Task: estimate the r²SCAN+SOC result for Zr on the La site (ZrLa) in AlY₂LaC (space group P2/m) (1 in 6).
Answer: density of states N(E) averaged over approximately EF ± 0.4 eV 0.382 states/eV per atom

Task: estimate the r²SCAN result for the neutral Sn vacancy (VSn) (site 3 of 3) in Sn₄AgPt₃Ba₂ (space group P4̄m2) (30-atom cell, from the pure elements).
Answer: ΔEf 1.54 eV

Q: What does HSE give for Mo₈WNb₃ (001) (space group Immm) (14.2 Å film) (remark: doubtful: it includes the strain energy of another functional's geometry)?
A: The surface energy σ is 3.78 J/m².

Q: What does GGA-PBEsol give for the (100) surface of W5Cr (space group C2/m) (9.3 Å film)?
A: The surface energy σ is 4.02 J/m².

Q: What does GGA-PBEsol give for Al₅Pd₄Mn (110) (space group P4/mmm) (4.3 Å film) (remark: doubtful)?
A: The density of states N(E) averaged over approximately EF ± 0.2 eV is 0.535 states/eV per atom and the spin polarisation in the vicinity of the Fermi level is 2.55 %.

Q: What does r²SCANh give for Mg2RhBiO6 (space group R3)?
A: The calculated energy gap between occupied and unoccupied states is 1.239 eV.

Task: estimate the GGA-PBEsol result for the neutral P vacancy (VP) (next to 1 Ga and 3 In) in ordered In₀.₈Ga₀.₂P₀.₄As₀.₆ (space group P1) (30-atom cell) (remark: doubtful).
Answer: cell spin magnetic moment 0.498 Bohr magnetons and largest atomic spin magnetic moment 0.045 Bohr magnetons

Task: estimate the vdW-DF3-opt1 result for the (001) surface of Bi₂O₂Se (bismuth oxyselenide) (space group C2/c) (11.5 Å film) (remark: doubtful: it includes the strain energy of another functional's geometry).
Answer: surface energy σ 0.67 J/m²

Task: estimate the r²SCAN result for ordered In₂S₁.₅Se₁.₅ (100) (space group C2) (14.7 Å film).
Answer: electron affinity (EA) 5.30 eV

Q: What does MS-PBEl give for Ga on the Al site (GaAl) in antiperovskite AlLa₃N (space group Pm3̄m) (1 in 8)?
A: The density of states N(E) averaged over approximately EF ± 0.4 eV is 0.534 states/eV per atom.

Q: What does HSE give for Ir substituting for Co (site 1 of 8) in NbVCo2Ge2 (space group Pm) (1 in 16)?
A: The calculated maximum bandgap in the neighbourhood of the Fermi energy is 1.472 eV and the calculated energy gap between occupied and unoccupied states is 1.472 eV.

Q: What does GGA-PBEsol give for Mo₂WTa (010) (space group Immm) (6.7 Å film)?
A: The density of states N(E) averaged over approximately EF ± 0.2 eV is 1.018 states/eV per atom.

Task: estimate the HSE12s result for I on the S site (IS) in 2H-niobium disulfide (space group P6₃/mmc) (1 in 16) (remark: doubtful: the cells may differ in a second way, such as a distortion that only some of them made, so their differences needn't come from the stated change).
Answer: density of states N(E) averaged over approximately EF ± 0.4 eV 0.427 states/eV per atom

Q: What does MS-PBEl give for BaZnIn3 (space group I4mm)?
A: The density of states N(E) averaged over approximately EF ± 0.4 eV is 0.362 states/eV per atom.

Task: estimate the r²SCAN result for Mo₂Ti₂CN (010) (space group Imm2) (6.3 Å film).
Answer: density of states N(E) averaged over approximately EF ± 0.2 eV 0.825 states/eV per atom

Task: estimate the GGA-PBEsol result for Cu on the Ir site (CuIr) in AuIrTi₄ (space group P4/mmm) (1 in 4).
Answer: ΔE_sub 1.66 eV

Q: What does HSE give for neutral Kr in an interstitial position (Krᵢ) in CuAg₂PTe₄ (space group I4̄) (32-atom cell)?
A: The calculated maximum bandgap in the neighbourhood of the Fermi energy is 0.513 eV and the calculated energy gap between occupied and unoccupied states is 0.513 eV.

Task: estimate the HISS result for SmCo2Ge2 (space group I4/mmm).
Answer: calculated energy gap 0.00 eV

Task: estimate the HSE result for the neutral K vacancy (VK) in ZnK₂Po₂ (space group Ibam) (30-atom cell).
Answer: calculated maximum bandgap in the neighbourhood of the Fermi energy 1.946 eV and calculated energy gap between occupied and unoccupied states 0.000 eV

Task: estimate the r²SCAN result for a substitutional Cd atom (CdFe) in γ-iron (1 in 27).
Answer: density of states N(E) averaged over approximately EF ± 0.4 eV 0.846 states/eV per atom, spin polarisation in the vicinity of the Fermi level -69.87 %, cell spin magnetic moment 73.61 Bohr magnetons and largest atomic spin magnetic moment 2.957 Bohr magnetons

Task: estimate the SG4 result for the (110) surface of ZrPtIn (space group F-43m) (4.5 Å film).
Answer: density of states N(E) averaged over approximately EF ± 0.2 eV 1.224 states/eV per atom

Q: What does HSE give for a neutral Ba interstitial in Ba4Ni (space group Fdd2) (30-atom cell, Ni-rich) (remark: doubtful: it includes the strain energy of another functional's geometry)?
A: The ΔEf is 1.77 eV.

Task: estimate the HSE result for Co on the Al site (CoAl) in AgAlTe₂ (silver aluminum telluride) (space group I4̄2d) (1 in 8) (remark: doubtful: the step to a band edge, which was taken from another method's bands, may not hold here).
Answer: calculated maximum bandgap in the neighbourhood of the Fermi energy 1.501 eV
Experimentally, undoped AgAlTe2 (chalcopyrite, I-42d) has a band gap of 2.2 eV.

Task: estimate the GGA-PBEsol result for MnS (manganese sulfide) (space group I4̄m2).
Answer: calculated maximum bandgap in the neighbourhood of the Fermi energy 0.728 eV and calculated energy gap between occupied and unoccupied states 0.728 eV